Within r2SCAN meta-GGA, Cl2 O1 Ru1 (Immm) (element: O, hole: whole) is found to have an energy of the first peak relative to the first inflection point of 0.4 eV. Within r2SCAN meta-GGA, Cl2 O1 Pd2 (I4_1/amd) (element: O, hole: whole) is found to have an energy of the first peak relative to the first inflection point of 0.4 eV.